magnesium cyanamide (MgCN2) in R-3m, Ni atom occupying a Mg lattice site, 1 in 16 / r²SCAN / energy of substitution 3.31 eV
SrPd2Al in Pmmn, (010) face, 13.8 Å film / LDA (remark: doubtful) / near-Fermi-level density of states (DOS, window half-width ≈ 0.2 eV) 0.406 states/eV per atom